{"formula": "Cs₄RbCuO₂Te", "sg": "P4/mmm", "case": "strained +2.25% in shear between [110] and [001]", "xc": "SevenNet-0 (machine-learned potential)", "energy relative to the unstrained cell [meV/atom]": 0.168, "shear stress [GPa]": 0.079}
{"formula": "Cs₃TeO₄F", "sg": "P4̄3m", "case": "+3% biaxial (111) strain at constant perpendicular cell length", "xc": "SevenNet-l3i5+D3(BJ) (machine-learned potential)", "energy relative to the unstrained cell [meV/atom]": 7.390, "mean in-plane stress, positive in tension [GPa]": 1.335}